Calculated properties

With r2SCAN+rVV10, we obtain for triclinic C22H32N8O10PtS4 (P-1, No. 2) a volume per atom of 9.6 Å3/atom.
Calculations on tetragonal Au4Pd3Y (I4/mmm, No. 139) with r2SCAN yield a minimum palladium–gold bond distance d_min of 2.80 Å and a minimum yttrium–palladium bond distance d_min of 2.93 Å.
With r2SCAN+rVV10 shifted to the HSE06 gap, we obtain for Re2Sb4O13 (P-1) a long-wavelength index of refraction of 2.13, an ion-clamped dielectric constant of 4.53, an index of refraction n for 589 nm light of 2.20, an optical anisotropy Δn in the long-wavelength limit of 0.049, an optical anisotropy Δn (589 nm) of 0.055 and a V_d of 20.
With r2SCAN+rVV10, we obtain for SbTeCl (P63mc) a V_zz(Cl) of 1.26 ×10²¹ V/m², a chlorine electric field gradient (EFG) asymmetry parameter of 0.00, a magnitude of the Cl quadrupole coupling constant of 2.49 MHz and a highest Cl NQR frequency of 1.25 MHz.
Calculations on tetragonal InCeOS2 (P4/nmm, No. 129) with r2SCAN yield a net magnetization of 0.15 μB/atom.
With r2SCAN, we obtain for Ca2Zn4GaSi3 (P-4m2) a crystal density of 4.57 g/cm^3.
With r2SCAN+rVV10, we obtain for tetragonal NbRb2OCl5 (I4mm, No. 107) a Bader volume averaged over Rb sites of 27.4 Å^3, a Bader volume averaged over Nb sites of 10.6 Å^3, a Bader volume averaged over O sites of 20.7 Å^3 and a Bader volume averaged over Cl sites of 30.3 Å^3.
Calculations on monoclinic MgCe2K3S6 (C2/m, No. 12) with r2SCAN+rVV10 yield a minimum magnesium–sulfur bond distance d_min of 2.72 Å, a minimum cerium–sulfur bond distance d_min of 2.78 Å and a minimum potassium–sulfur bond distance d_min of 3.16 Å.
Calculations on wollastonite (CaSiO3) (P-1, No. 2) with HSE06 yield a calculated smallest direct band-gap energy E_g,dir of 6.83 eV and a calculated SOC-corrected band gap of 6.66 eV.
Calculations on C5H4N2O5Sr (P21/c) with r2SCAN+rVV10 yield a m_e* along b of 2.2 m0, an electron m* at 2° relative to the c axis of 7.9 m0 and an effective mass of electrons at an angle of 2° to the normal of the (100) plane of 12 m0.
With r2SCAN, we obtain for orthorhombic Ga2AgSc (Cmcm, No. 63) an absorption cross section per unit volume of a small sphere in water from 400 to 700 nm of 14 μm²/μm³ and an absorption cross section per unit volume of a small sphere in water from 700 to 1350 nm of 4.8 μm²/μm³.
Calculations on cubic PbRh3H (Pm-3m, No. 221) with r2SCAN yield a ΔH_f of -0.08 eV per atom.
With r2SCAN, we obtain for orthorhombic Ga4PtCa (Cmcm, No. 63) a R(450 nm) of 61 %, a R(550 nm) of 65 %, a R(633 nm) of 66 % and a R(650 nm) of 67 %.
With r2SCAN+rVV10, we obtain for trigonal SnTe2 (P-3m1, No. 164) a ρλ figure of merit along the worst transport axis of 58.6 ×10⁻¹⁶ Ω m².
Calculations on monoclinic UTl2Cl5F (Cm, No. 8) with r2SCAN+rVV10 yield a volume per atom of 28.0 Å3/atom.
Calculations on SrSc4Si5O17 (P21/m) with r2SCAN yield an electron DOS mass m_de of 4.6 m0, a CB effective density of states at room temperature of 2.5e+20 cm⁻³, a gap to the next-higher conduction band of 0.00 eV, an effective mass (holes) of 8.7 m0, a density-of-states mass m_d* for holes of 9.5 m0 and an effective density of states for holes at room temperature of 7.3e+20 cm⁻³.